DFT results

hexagonal La$_{2}$O$_{3}$, Pt interstitial defect (Pt$_\text{i}$), in the lowest-energy configuration along its migration path; GGA-PBEsol (remark: a rival form or path lies close; not checked against measurements); relaxation volume (charge +2, Fermi level at the valence band top): 26.8 Å³; relaxation volume (charge +2, Fermi level at the conduction band bottom): 27.5 Å³
wurtzite GaN (space group P6$_{3}$mc), F-for-N substitution paired with a Cd-for-Ga substitution (FN–CdGa), ground-state configuration in each charge state; DD-r²SCAN (remark: not checked against measurements); relaxation volume (charge -1, Fermi level at the valence band top): 11.8 Å³; relaxation volume (charge -1, Fermi level at the conduction band bottom): 5.8 Å³; slope of the formation energy with tensile biaxial strain in the (001) plane (charge -1, Fermi level at the valence band top): -99 meV/%; slope of the formation energy with tensile strain under uniaxial stress along [100] (charge -1, Fermi level at the valence band top, minimum over orientations): -47 meV/%; slope of the formation energy with tensile strain under uniaxial stress along [100] (charge -1, Fermi level at the valence band top, maximum over orientations): -10 meV/%
alpha-Al2O3 (space group R-3c), Zn on Al's site next to a vacancy of O, in its lowest form at each charge; r²SCAN (remark: not checked against measurements); relaxation volume (charge -1, Fermi level at the valence band top): 2.7 Å³; relaxation volume (charge -1, Fermi level at the conduction band bottom): -5.3 Å³; slope of the formation energy with tensile biaxial strain in the (001) plane (charge -1, Fermi level at the valence band top): -131 meV/%; slope of the formation energy with tensile strain under uniaxial stress along [100] (charge -1, Fermi level at the valence band top, minimum over orientations): -78 meV/%; slope of the formation energy with tensile strain under uniaxial stress along [100] (charge -1, Fermi level at the valence band top, maximum over orientations): -8 meV/%
α-Ta, Y substitutional (YTa); r²SCAN (remark: the same calculation in PBEsol missed its lab check); relaxation volume: 8.5 Å³; slope of the formation energy with tensile biaxial strain in the (110) plane: -102 meV/%; slope of the formation energy with tensile strain under uniaxial stress along [100]: -27 meV/%
diamond (C), S substitutional paired with an Al substitutional (SC–AlC), ground-state configuration in each charge state; HSE; relaxation volume (charge 0): 17.9 Å³; slope of the formation energy with tensile biaxial strain in the (001) plane (charge 0, minimum over orientations): -1079 meV/%; slope of the formation energy with tensile biaxial strain in the (001) plane (charge 0, maximum over orientations): -849 meV/%; slope of the formation energy with tensile strain under uniaxial stress along [110] (charge 0, minimum over orientations): -714 meV/%; slope of the formation energy with tensile strain under uniaxial stress along [110] (charge 0, maximum over orientations): -354 meV/%
cubic GaSb, Mn-for-Ga substitution (MnGa), ground-state configuration in each charge state; r²SCAN (remark: not checked against measurements); relaxation volume (charge -1, Fermi level at the valence band top): 3.1 Å³; relaxation volume (charge -1, Fermi level at the conduction band bottom): -19.5 Å³; slope of the formation energy with tensile biaxial strain in the (001) plane (charge -1, Fermi level at the valence band top): -12 meV/%; slope of the formation energy with tensile strain under uniaxial stress along [110] (charge -1, Fermi level at the valence band top): -6 meV/%
cubic InP (space group F$\bar{4}$3m), Au-for-In substitution (AuIn), ground-state configuration in each charge state; HSE; relaxation volume (charge -2, Fermi level at the valence band top): -6.1 Å³; relaxation volume (charge -2, Fermi level at the conduction band bottom): -34.4 Å³; slope of the formation energy with tensile biaxial strain in the (001) plane (charge -2, Fermi level at the valence band top): 24 meV/%; slope of the formation energy with tensile strain under uniaxial stress along [110] (charge -2, Fermi level at the valence band top): 12 meV/%
Al$_{3}$Ru$_{2}$ (space group I4/mmm), N at a vacancy of Ru near Ru on Al's site, replacing one 2a Al atom; r²SCAN; relaxation volume (245-site supercell): 2.9 Å³; distance from the defect atom to the nearest Al atom: 1.82 Å
wurtzite ZnO (space group P63mc), Li on Zn's site next to Li on Zn's site, in its lowest form at each charge; DD-r²SCAN (remark: not checked against measurements); relaxation volume (charge -1, Fermi level at the valence band top): -3.1 Å³; relaxation volume (charge -1, Fermi level at the conduction band bottom): -5.6 Å³; slope of the formation energy with tensile biaxial strain in the (001) plane (charge -1, Fermi level at the valence band top): 37 meV/%; slope of the formation energy with tensile strain under uniaxial stress along [100] (charge -1, Fermi level at the valence band top, minimum over orientations): 9 meV/%; slope of the formation energy with tensile strain under uniaxial stress along [100] (charge -1, Fermi level at the valence band top, maximum over orientations): 13 meV/%
w-AlN, S-for-N substitution paired with a Ge-for-Al substitution (SN–GeAl), ground-state configuration in each charge state; HSE (remark: not checked against measurements); relaxation volume (charge -1, Fermi level at the valence band top): 22.0 Å³; relaxation volume (charge -1, Fermi level at the conduction band bottom): 15.0 Å³; slope of the formation energy with tensile biaxial strain in the (001) plane (charge -1, Fermi level at the valence band top): -438 meV/%; slope of the formation energy with tensile strain under uniaxial stress along [100] (charge -1, Fermi level at the valence band top, minimum over orientations): -168 meV/%; slope of the formation energy with tensile strain under uniaxial stress along [100] (charge -1, Fermi level at the valence band top, maximum over orientations): -131 meV/%
HfSi$_{2}$ (space group Cmcm), Si vacancy paired with a N interstitial defect (V$_\text{Si}$–N$_\text{i}$), vacancy on the 4c Si site whose nearest neighbor is Si at 2.58 Å, in a hole beside the vacant site; r²SCAN; relaxation volume (216-site supercell): 6.5 Å³; distance from the defect atom to the nearest Si atom: 1.86 Å; distance from the N defect atom to the center of the vacant site: 2.01 Å; Bader charge of the N defect atom: -2.10 e
HfO2 (space group Pca21), Si on Hf's site next to Ti on Hf's site, in its lowest form at each charge; HSE (remark: not checked against measurements); relaxation volume (charge 0): -5.1 Å³; slope of the formation energy with tensile biaxial strain in the (001) plane (charge 0): -9 meV/%; slope of the formation energy with tensile strain under uniaxial stress along [100] (charge 0): -110 meV/%
C-type Y$_{2}$O$_{3}$, Ge-for-Y substitution paired with a Ca-for-Y substitution (GeY–CaY), ground-state configuration in each charge state; HSE (remark: not checked against measurements); relaxation volume (charge 0): -7.1 Å³; slope of the formation energy with tensile biaxial strain in the (001) plane (charge 0, minimum over orientations): 19 meV/%; slope of the formation energy with tensile biaxial strain in the (001) plane (charge 0, maximum over orientations): 99 meV/%; slope of the formation energy with tensile strain under uniaxial stress along [110] (charge 0, minimum over orientations): -13 meV/%; slope of the formation energy with tensile strain under uniaxial stress along [110] (charge 0, maximum over orientations): 42 meV/%
sinoite (Si$_{2}$N$_{2}$O), N-on-O antisite paired with a F-for-O substitution (NO–FO), ground-state configuration in each charge state; DD-r²SCAN (remark: not checked against measurements); relaxation volume (charge +1, Fermi level at the valence band top): 1.9 Å³; relaxation volume (charge +1, Fermi level at the conduction band bottom): 12.0 Å³
monoclinic Ga$_{2}$O$_{3}$, H interstitial defect paired with a Fe-for-Ga substitution (H$_\text{i}$–Fe$_\text{Ga}$), ground-state configuration in each charge state; HSE (remark: not checked against measurements); relaxation volume (charge +1, Fermi level at the valence band top): 4.6 Å³; relaxation volume (charge +1, Fermi level at the conduction band bottom): 12.0 Å³
monoclinic ZrO$_{2}$ (space group P2$_{1}$/c), N-for-O substitution paired with a Ca-for-Zr substitution (NO–CaZr), ground-state configuration in each charge state; r²SCAN (remark: not checked against measurements); relaxation volume (charge +3, Fermi level at the valence band top): 17.7 Å³; relaxation volume (charge +3, Fermi level at the conduction band bottom): 18.1 Å³; slope of the formation energy with tensile biaxial strain in the (001) plane (charge +3, Fermi level at the valence band top): -137 meV/%; slope of the formation energy with tensile strain under uniaxial stress along [100] (charge +3, Fermi level at the valence band top): -83 meV/%
rhombohedral AlLaO$_{3}$ (space group R$\bar{3}$c), Al vacancy paired with a Si-for-Al substitution (VAl–SiAl), ground-state configuration in each charge state; HSE (remark: rough, as the host's stress is far from linear; not checked against measurements); relaxation volume (charge -2, Fermi level at the valence band top): 4.0 Å³; relaxation volume (charge -2, Fermi level at the conduction band bottom): 6.9 Å³; slope of the formation energy with tensile biaxial strain in the (001) plane (charge -2, Fermi level at the valence band top): -71 meV/%; slope of the formation energy with tensile strain under uniaxial stress along [100] (charge -2, Fermi level at the valence band top, minimum over orientations): -23 meV/%; slope of the formation energy with tensile strain under uniaxial stress along [100] (charge -2, Fermi level at the valence band top, maximum over orientations): -2 meV/%
diamond cubic Si, Se substitutional paired with an Au substitutional (SeSi–AuSi), ground-state configuration in each charge state; HSE; relaxation volume (charge 0): 8.3 Å³; slope of the formation energy with tensile biaxial strain in the (001) plane (charge 0, minimum over orientations): -109 meV/%; slope of the formation energy with tensile biaxial strain in the (001) plane (charge 0, maximum over orientations): -42 meV/%; slope of the formation energy with tensile strain under uniaxial stress along [110] (charge 0, minimum over orientations): -73 meV/%; slope of the formation energy with tensile strain under uniaxial stress along [110] (charge 0, maximum over orientations): 8 meV/%
zinc-blende AlAs, Cu-for-Al substitution (CuAl), ground-state configuration in each charge state; r²SCAN (remark: the spin is unsure; not checked against measurements); relaxation volume (charge 0): -4.1 Å³; slope of the formation energy with tensile biaxial strain in the (001) plane (charge 0, minimum over orientations): -11 meV/%; slope of the formation energy with tensile biaxial strain in the (001) plane (charge 0, maximum over orientations): 35 meV/%; slope of the formation energy with tensile strain under uniaxial stress along [110] (charge 0, minimum over orientations): -37 meV/%; slope of the formation energy with tensile strain under uniaxial stress along [110] (charge 0, maximum over orientations): 27 meV/%
HfZrO4 (space group Pc), Al on Zr's site next to F on O's site, an ordered alloy, in its lowest form at each charge; DD-r²SCAN (remark: not checked against measurements); relaxation volume (charge 0): -2.3 Å³; slope of the formation energy with tensile biaxial strain in the (001) plane (charge 0): 47 meV/%; slope of the formation energy with tensile strain under uniaxial stress along [100] (charge 0): -24 meV/%
Cu2O (space group Pn-3m), Na on Cu's site, in its lowest form at each charge; DD-r²SCAN (remark: not checked against measurements); relaxation volume (charge 0): 7.4 Å³; slope of the formation energy with tensile biaxial strain in the (001) plane (charge 0): -15 meV/%; slope of the formation energy with tensile strain under uniaxial stress along [110] (charge 0, minimum over orientations): -12 meV/%; slope of the formation energy with tensile strain under uniaxial stress along [110] (charge 0, maximum over orientations): 4 meV/%
CaF$_{2}$ (space group Fm$\bar{3}$m), F vacancy paired with a Na-for-Ca substitution (VF–NaCa), ground-state configuration in each charge state; r²SCAN (remark: not checked against measurements); relaxation volume (charge +1, Fermi level at the valence band top): 0.7 Å³; relaxation volume (charge +1, Fermi level at the conduction band bottom): 11.4 Å³
4H-SiC, Sc-for-Si substitution paired with a B-for-Si substitution (ScSi–BSi), ground-state configuration in each charge state; HSE (remark: the pair may not be bound; not checked against measurements); relaxation volume (charge -2, Fermi level at the valence band top): 3.7 Å³; relaxation volume (charge -2, Fermi level at the conduction band bottom): 3.0 Å³; slope of the formation energy with tensile biaxial strain in the (001) plane (charge -2, Fermi level at the valence band top): -103 meV/%; slope of the formation energy with tensile strain under uniaxial stress along [100] (charge -2, Fermi level at the valence band top, minimum over orientations): -46 meV/%; slope of the formation energy with tensile strain under uniaxial stress along [100] (charge -2, Fermi level at the valence band top, maximum over orientations): -31 meV/%
WSi$_{2}$ (space group I4/mmm), C interstitial migration, transition state (highest barrier) for (001) in-plane diffusion, C surrounded by 2 Si and 2 W, host Si off its lattice positions; r²SCAN (remark: rough, from a coarse k-mesh); relaxation volume: 11.7 Å³
cubic Sc$_{2}$O$_{3}$, Be interstitial defect (Be$_\text{i}$), in the lowest-energy configuration along its migration path; HSE (remark: not checked against measurements); relaxation volume (charge +2, Fermi level at the valence band top): 8.4 Å³; relaxation volume (charge +2, Fermi level at the conduction band bottom): 11.0 Å³
Al$_{3}$Pd$_{2}$ (space group P$\bar{3}$m1), Al vacancy paired with a N interstitial defect (V$_\text{Al}$–N$_\text{i}$), vacancy at the 1a Wyckoff position of Al; r²SCAN (remark: only metastable, as the same atoms are lower as a pair); relaxation volume (180-site supercell): 4.3 Å³; distance from the defect atom to the nearest Al atom: 1.83 Å; distance from the N defect atom to the center of the vacant site: 2.46 Å; Bader charge of the N defect atom: -2.16 e
AlRu (space group Pm$\bar{3}$m), rearranged defect that replaces one Al with O; r²SCAN (remark: it's magnetic in only some functionals); relaxation volume (216-site supercell): 6.5 Å³; distance from the defect atom to the nearest Al atom: 1.78 Å; Bader charge of the O defect atom: -1.48 e
rutile GeO2 (space group P42/mnm), interstitial Ag, in the lowest form on its migration path; HSE (remark: not checked against measurements); relaxation volume (charge +2, Fermi level at the valence band top): 24.4 Å³; relaxation volume (charge +2, Fermi level at the conduction band bottom): 41.3 Å³
AlMo$_{3}$ (space group Pm$\bar{3}$n), He interstitial migration, highest-energy TS for 3D migration, He coordination: 3 Mo + 1 Al; r²SCAN (remark: rough, from a coarse k-mesh); relaxation volume: 6.8 Å³
cubic GaAs, Ga vacancy paired with a Sn-for-Ga substitution (VGa–SnGa), ground-state configuration in each charge state; DD-r²SCAN; relaxation volume (charge -1, Fermi level at the valence band top): -3.5 Å³; relaxation volume (charge -1, Fermi level at the conduction band bottom): -21.7 Å³; slope of the formation energy with tensile biaxial strain in the (001) plane (charge -1, Fermi level at the valence band top, minimum over orientations): 8 meV/%; slope of the formation energy with tensile biaxial strain in the (001) plane (charge -1, Fermi level at the valence band top, maximum over orientations): 29 meV/%; slope of the formation energy with tensile strain under uniaxial stress along [110] (charge -1, Fermi level at the valence band top, minimum over orientations): -17 meV/%; slope of the formation energy with tensile strain under uniaxial stress along [110] (charge -1, Fermi level at the valence band top, maximum over orientations): 35 meV/%
BN (space group F-43m), F on N's site next to a vacancy of N, in the lowest form on its migration path; GGA-PBEsol (remark: the pair may not be bound; a rival form or path lies close; not checked against measurements); relaxation volume (charge +3, Fermi level at the valence band top): 3.9 Å³; relaxation volume (charge +3, Fermi level at the conduction band bottom): 5.2 Å³
zinc-blende ZnS (space group F$\bar{4}$3m), Pd interstitial defect (Pd$_\text{i}$), in the lowest-energy configuration along its migration path; GGA-PBEsol (remark: not checked against measurements); relaxation volume (charge 0): 10.0 Å³